compound & space group & theory & result \\
\hline
monoclinic Na4B2O5 & No. 15 & r2SCAN & rms displacement of Na along the a axis at 298 K 0.109 Å; rms displacement u_rms of Na along [010] at T = 298 K 0.108 Å; rms displacement of Na along c at 298 K 0.122 Å; rms displacement of B along the a axis at 298 K 0.080 Å; rms displacement u_rms of B along [010] at T = 298 K 0.086 Å; rms displacement of B along c at 298 K 0.095 Å \\
orthorhombic Al2SnO4F2 & No. 62 & r2SCAN & rms displacement of Al along the a axis at 298 K 0.064 Å; rms displacement u_rms of Al along [010] at T = 298 K 0.062 Å; rms displacement of Al along c at 298 K 0.068 Å; rms displacement of Sn along the a axis at 298 K 0.062 Å; rms displacement u_rms of Sn along [010] at T = 298 K 0.063 Å; rms displacement of Sn along c at 298 K 0.062 Å \\
monoclinic Ba3Se2S & No. 15 & r2SCAN+rVV10 & rms displacement of Ba along the a axis at 298 K 0.103 Å; rms displacement u_rms of Ba along [010] at T = 298 K 0.104 Å; rms displacement of Ba along c at 298 K 0.103 Å; rms displacement of Se along the a axis at 298 K 0.106 Å; rms displacement u_rms of Se along [010] at T = 298 K 0.107 Å; rms displacement of Se along c at 298 K 0.107 Å \\
K2Cd2OSe2 & C2/m & r2SCAN+rVV10 & rms displacement of K along the a axis at 298 K 0.151 Å; rms displacement u_rms of K along [010] at T = 298 K 0.144 Å; rms displacement of K along c at 298 K 0.137 Å; rms displacement of Cd along the a axis at 298 K 0.107 Å; rms displacement u_rms of Cd along [010] at T = 298 K 0.119 Å; rms displacement of Cd along c at 298 K 0.149 Å \\
hexagonal RbCd(CO3)F & No. 188 & r2SCAN & rms displacement of Rb along c at 298 K 0.110 Å; u_rms,⊥c(Rb, 298 K) 0.135 Å; rms displacement of Cd along c at 298 K 0.094 Å; u_rms,⊥c(Cd, 298 K) 0.117 Å; rms displacement of C along c at 298 K 0.105 Å; u_rms,⊥c(C, 298 K) 0.096 Å \\
tetragonal Ba2AgScO4 & No. 123 & r2SCAN & rms displacement of Ag along c at 298 K 0.073 Å; u_rms,⊥c(Ag, 298 K) 0.115 Å; rms displacement of Ba along c at 298 K 0.082 Å; u_rms,⊥c(Ba, 298 K) 0.093 Å; rms displacement of Sc along c at 298 K 0.098 Å; u_rms,⊥c(Sc, 298 K) 0.064 Å \\
monoclinic Ga2AlVO6 & No. 15 & r2SCAN+U & rms displacement of Ga along the a axis at 298 K 0.061 Å; rms displacement u_rms of Ga along [010] at T = 298 K 0.064 Å; rms displacement of Ga along c at 298 K 0.061 Å; rms displacement of Al along the a axis at 298 K 0.064 Å; rms displacement u_rms of Al along [010] at T = 298 K 0.062 Å; rms displacement of Al along c at 298 K 0.058 Å \\
orthorhombic AuAlSe2 & No. 72 & r2SCAN+rVV10 & rms displacement of Se along the a axis at 298 K 0.113 Å; rms displacement u_rms of Se along [010] at T = 298 K 0.126 Å; rms displacement of Se along c at 298 K 0.112 Å \\
triclinic Ni2Co3O8 & No. 2 & r2SCAN+U & rms displacement of Ni along the a axis at 298 K 0.070 Å; rms displacement u_rms of Ni along [010] at T = 298 K 0.060 Å; rms displacement of Ni along c at 298 K 0.061 Å; rms displacement of Co along the a axis at 298 K 0.052 Å; rms displacement u_rms of Co along [010] at T = 298 K 0.057 Å; rms displacement of Co along c at 298 K 0.057 Å \\
Sr2GeAsN & P21/m & r2SCAN & rms displacement of As along the a axis at 298 K 0.105 Å; rms displacement u_rms of As along [010] at T = 298 K 0.096 Å; rms displacement of As along c at 298 K 0.114 Å; rms displacement of N along the a axis at 298 K 0.091 Å; rms displacement u_rms of N along [010] at T = 298 K 0.108 Å; rms displacement of N along c at 298 K 0.123 Å \\
GdFeO3-type bismuth manganite & - & r2SCAN+U & rms displacement of O along the a axis at 298 K 0.092 Å; rms displacement u_rms of O along [010] at T = 298 K 0.095 Å; rms displacement of O along c at 298 K 0.095 Å \\
orthorhombic CsDyCdSe3 & No. 63 & r2SCAN+rVV10 & rms displacement of Cd along the a axis at 298 K 0.112 Å; rms displacement u_rms of Cd along [010] at T = 298 K 0.142 Å; rms displacement of Cd along c at 298 K 0.102 Å; rms displacement of Se along the a axis at 298 K 0.104 Å; rms displacement u_rms of Se along [010] at T = 298 K 0.115 Å; rms displacement of Se along c at 298 K 0.105 Å \\